Computed values

Calculations on ScAlSi [#63] with DFT-r2SCAN (remark: metallic, and in good metals electrons carry most of the heat) yield an electronic thermal conductivity LσT at 300 K (Wiedemann–Franz) of 45 W/m-K, a Pugh ratio (K/G) of 1.42, a longitudinal wave velocity of 7.90 km s⁻¹, a sound velocity v_T (shear mode) of 4.76 km s⁻¹, an average elastic wave velocity v_m of 5.26 km s⁻¹, a Θ_D of 607 K and a minimum lattice contribution to the thermal conductivity of 1.5 W/m-K.